{"compound": "TaVW2", "space_group": "Fm-3m, No. 225", "method": "r2SCAN", "formation energy from the elements [eV per atom]": 0.0}